With r2SCAN, we obtain for Y2IrAl7Ge4 (space group P-421m) a Fermi-level DOS including spin-orbit effects of 0.18 per eV per atom.